Simulation summary

Compound	Space group	Case	Method	Remark	Result
organosilicate glass (SiCOH) with one methyl group to three Si (modelled as Si30C10O55H30)	-	reaction Si-O + HBr → Si-Br + H-O of one molecule with one Si-O bond, at one 1.61 Å bond picked as typical, with the attacked Si bonded to 4 O, and the leaving O to 2 Si at an angle of 138° to the bond	r2SCAN on r2SCAN+rVV10 geometries	barely checked against measurements; the glass is a bond-switching model; probably about 0.2 eV too low, to judge by coupled cluster on molecules	transition-state energy (relative to the free gas and the empty glass) 1.91 eV; activation barrier (from the molecule's lowest state beside the bond) 2.13 eV
Si2N2O in the amorphous state	-	reaction Si-N + HCl → Si-Cl + H-N of one molecule with one Si-N bond, one representative scissile bond of 1.76 Å making angles of 134° and 139° at N, first shells: 1 O and 3 N around the attacked Si, 3 Si around the leaving N	r2SCAN+rVV10	barely checked against measurements; a learned potential made the glass; probably about 0.2 eV too low, to judge by coupled cluster on molecules	transition-state energy (relative to the free gas and the empty glass) 2.91 eV; activation barrier (from the molecule's lowest state beside the bond) 0.60 eV
an extra O atom in amorphous Ni60Nb40	-	in one cell, at the highest saddle of the easiest endless path, with nearby atoms Ni 1.89, Nb 2.02, Nb 2.03, Ni 2.17, Nb 2.29, Nb 2.57 Å away, without zero-point energy	r2SCAN	not checked against measurements; a most stable site has a host atom moved to another place, and a lower one may have been missed; an unconverged hop may be higher; for H in metallic glasses such barriers are mostly above the measured ones; a learned potential made the glass	activation energy of diffusion 1.66 eV
bare NiSi(010), in the setting Pnma, whose b is the shortest axis	-	C atom (bonded to H and 2 C, and to Ni of the surface) of intact adsorbed Ru(EtCp)2, coverage 0.44 per nm²	PBEsol ΔSCF on r2SCAN+rVV10 geometries	not checked against measurements; the thin slab distorts; the surface is metastable, as it has a lower form; partly dissociated, with a bond stretched by over 18%	core-level C 1s binding-energy shift (relative to C bonded to H, 2 C and Ru in gaseous Ru(EtCp)2, 1.43, 1.43 and 2.18 Å from its heavy neighbours, after adding the adsorbate-free surface's work function) -1.03 eV
C-type Y2O3	-	pair made of H at an interstitial site and a Ca atom occupying an Y lattice site (H_i–Ca_Y), charge -1, spin 1/2, on the Y site with 6 O at a mean 2.28 Å, about C1 symmetry, nucleus: O with 4 Y at 2.25 to 2.32 Å, 2.76 Å from the atom with the most spin	DD-PBE0 on HSE06 geometries	this charge is never the stable one	isotropic ¹⁷O hyperfine coupling a -6.71 MHz; axial ¹⁷O hyperfine coupling b (A∥ = a + 2b) -4.15 MHz; quadrupole coupling eQVzz/h of ¹⁷O -0.77 MHz; net spin on the atom (in its Voronoi cell) 0.022 electrons
gaseous Mo(MeCp)(NO)	-	name: (methylcyclopentadienyl)(nitrosyl)molybdenum	CCSD(T)//ωB97X-D3(BJ)	not checked against measurements	anion vertical detachment energy 1.71 eV
amorphous In-Ga-Zn oxide (In:Ga:Zn = 3:1:2)	-	Ga atom (neighbours O at 1.80, 1.89 and 1.90 Å; H at 1.60 Å; nearest metal Zn at 3.05 Å; 1.6 Å from the defect) at an O vacancy holding one H (charge -1; as H on metal; the missing O was bonded to 3 In and 1 Ga; nearest metals In at 2.0 Å, Ga at 2.1 Å, In at 2.2 Å, In at 2.2 Å and Zn at 3.3 Å)	r2SCAN ΔSCF	not checked against measurements; a learned potential made the glass; it may ionize in a larger cell; metals trap two of the electrons, and in HSE06 such forms are almost never as stable as charge +1; without the cell's charged background, about 0.2 eV higher per unit of positive charge	core-level Ga 2p binding-energy shift (relative to its element's mean in the defect-free film) -0.15 eV
a-GaZnO (Ga:Zn = 1:5)	-	O atom (bonded to 4 Zn; 2.95 Å from the defect) at an O vacancy (charge +2; the missing O was bonded to 4 Zn; nearest metals Zn at 2.0 Å, Zn at 2.2 Å, Zn at 2.6 Å, Zn at 2.9 Å and Zn at 3.3 Å)	HSE06 on r2SCAN geometries	such values missed their lab check; a learned potential made the glass	quadrupole coupling C_Q of ¹⁷O -2.93 MHz
Zn on Si's site near the interface of pseudomorphic Si0.75Ge0.25 on Si(001)	-	2.0 Å into the Si0.75Ge0.25 from interface 1, at a site bonded to 4 Si	HSE06	one site in one model; this method missed its lab check	transition level above valence band of Si (-1/-2) 0.66 eV; transition level below conduction band of Si (-1/-2) 0.47 eV
CuYP2Se6 monolayer, CuInP2S6 structure type	-	dipole-up state, relaxation started from a polar geometry	r2SCAN	not checked against measurements; another form is lower than the polar one	lattice constant 6.540 Å; thickness between its outer atomic planes 3.55 Å; out-of-plane 2D polarization (positive upward) 3.67 pC/m; electrostatic potential step (vacuum above minus below) 0.415 V
Er-substituted SrTiO3 perovskite (2 Er replacing Ti, 1 O vacancy, 8-f.u. cell)	-	most favorable arrangement found, cell and ions relaxed, space group P1, referred to pseudo-cubic axes a ≤ b ≤ c	PBEsol	the same calculation in r2SCAN+rVV10 missed its lab check; the cell is polar, so this may be a frozen ferroelectric's response; omits the quantum motion that keeps real SrTiO3 non-polar	soft-mode frequency along a 220 cm-1; soft-mode frequency along b 154 cm-1; soft-mode frequency along c 72 cm-1; soft-mode share of the ionic permittivity along a 0.12; soft-mode share of the ionic permittivity along b 0.14; soft-mode share of the ionic permittivity along c 0.11
clean Ru(0001)	-	band of the Ta-Cl stretch of Cl bonded to Ta (one mode per cell) at the reacting site after the step TaCl5 → TaCl4* + Cl*, simulation cell of 1.0 nm²	rev-vdW-DF2	the product may have lower forms	mean length of the stretching bonds 2.305 Å
a-InGaO (In:Ga = 1:5)	-	O atom (bonded to 3 Ga; 3.70 Å from the defect) (the higher in coupling of 2 such) at an O vacancy holding one H (charge -1; as H on metal; the missing O was bonded to 4 Ga; nearest metals Ga at 1.4 Å, Ga at 1.8 Å, Ga at 2.3 Å, Ga at 2.5 Å and Ga at 3.3 Å)	HSE06 on r2SCAN geometries	such values missed their lab check; a learned potential made the glass; it may ionize in a larger cell; metals trap two of the electrons, and in HSE06 such forms are almost never as stable as charge +1	quadrupole coupling C_Q of ¹⁷O 6.06 MHz
a-In–Ga–Zn–O with cation ratio In:Ga:Zn = 3:2:1	-	Ga atom (bonded to 4 O at 1.85 to 1.90 Å), pristine, quenched model 3	HSE06 on r2SCAN geometries	such values missed their lab check; a learned potential made the glass	quadrupole coupling C_Q of ⁷¹Ga 10.9 MHz
cubic SrTiO3 (Pm-3m) doped with Sb on 12.5% of the Ti sites (2.1×10²¹ cm⁻³)	-	neutral dopants in a periodic supercell, undoped r2SCAN lattice parameters, without SOC	TASK on r2SCAN geometries	not checked against measurements; forms that distort the whole host were lower	Fermi level above the conduction band edge (undoped host with as many electrons in jellium) 0.210 eV
H in place of one Zr atom 1.1 Å below the Si-terminated ZrSi2(021) surface	-	axes c < a < b, H sits at the side of the vacancy, whose formation is included	RPBE on rescaled rev-vdW-DF2 geometries	the same calculation in rev-vdW-DF2 missed its lab check on pure metals; metastable, as the impurity lies lower away from the site	substitution energy (H taken from gaseous ½ H2, Zr returned to solid Zr) 4.02 eV; segregation energy (from the like site 4.6 Å deep, negative if this site is favored) -0.42 eV
Si–Si bond rupture on H₂O attack in aqueous medium (silicon represented by the cluster Si(OH)3–SiF3)	-	associative pathway in pure water, 3 extra explicit H2O	ωB97M-V/SMD//B3LYP-D4	this method missed its lab check	gas-phase electronic part of the Gibbs energy barrier at 25 °C 47.9 kJ/mol; continuum solvation part of the Gibbs energy barrier at 25 °C -42.1 kJ/mol; zero-point part of the Gibbs energy barrier at 25 °C 1.9 kJ/mol; thermal enthalpy part of the Gibbs energy barrier at 25 °C 0.0 kJ/mol; entropic (-TΔS) part of the Gibbs energy barrier at 25 °C 42.8 kJ/mol
amorphous Ga-Zn oxide (Ga:Zn = 1:1)	-	Zn atom (bonded to 4 O; 2.31 Å from the defect) at interstitial H (charge +1; as a hydroxyl; nearest metals Zn at 2.3 Å, Zn at 2.3 Å, Ga at 2.4 Å, Zn at 2.5 Å and Ga at 3.0 Å)	HSE06 on r2SCAN geometries	such values missed their lab check; a learned potential made the glass	quadrupole coupling C_Q of ⁶⁷Zn 23.7 MHz
As diffusion along the Σ11 [1-10] symmetric tilt boundary with a (113) boundary plane in fcc Ir	-	-	PBEsol	the same calculation in r2SCAN missed its lab check; may depend on the cell's width	migration barrier of the pair of substitutional As and a vacancy on Ir sites (along [33-2]) 2.58 eV
2H-WSe2 (space group P63/mmc) doped with 2.0×10²¹ cm⁻³ antimony occupying 6.25% of the selenium sites	-	bulk layered compound, periodic impurities in the neutral charge state, lattice vectors from r2SCAN+rVV10 before doping, SOC off	TASK on r2SCAN+rVV10 geometries	not checked against measurements	share of the conduction band edge on Sb 2.8 %; spin splitting of the conduction band edge (minority minus majority) 0.052 eV
AlRh	Pm-3m	I bound to the Rh vacancy, I coordination: 8 Al + 6 Rh	r2SCAN+rVV10 on rescaled r2SCAN geometries	not checked against measurements; the small cell strains the interstitial, raising its energy	binding energy of interstitial I to the vacancy (positive if they attract, without zero-point energy) 6.62 eV; binding energy of interstitial I to the vacancy (positive if they attract, with zero-point energy from r2SCAN) 6.64 eV
aminated monoclinic HfO2(001) with surface densities of 3.8 bridging NH2/nm² and 3.8 bridging OH/nm²	-	band of the wag of NH2 bonded to two Hf (2 modes per cell) at the reacting site after the step N-H* + HfCl4 → N-HfCl3* + HCl, simulation cell of 1.1 nm²	r2SCAN+rVV10	not checked against measurements; the product may have lower forms	infrared intensity (per cell, field normal to the surface) 10 km/mol
amorphous In-Ga-Zn oxide (In:Ga:Zn = 5:1:6)	-	Zn atom (bonded to 5 O; 3.88 Å from the defect) at an O vacancy with one H 2.6 Å away (charge -1; as H on metal; the missing O was bonded to 2 In and 2 Zn; the metals nearest to the vacant site are In at 1.6 Å, In at 1.9 Å, Zn at 2.6 Å, Zn at 2.7 Å and Zn at 2.9 Å)	r2SCAN	such values missed their lab check; a learned potential made the glass; it may ionize in a larger cell; metals trap two of the electrons, and in HSE06 such forms are almost never as stable as charge +1	quadrupole coupling C_Q of ⁶⁷Zn -13.7 MHz; field-gradient asymmetry η 0.68
a free-standing (111) film of 6 cation layers cut from polar orthorhombic (Pca21) HfO2	-	polar axis c, with 1 × (OH⁻ added on the positive face and H⁺ added on the negative face), doped with 2 Gd for Hf and 1 O vacancy per 45 Å² cell, dopants in the outermost cation layer at the polarization's positive face	r2SCAN on r2SCAN+rVV10 geometries	not checked against measurements; includes a lasting rearrangement of the host; sensitive to the arrangement of H	change on doping in the vacuum-level step (polarization's positive face minus polarization's negative face) -0.91 eV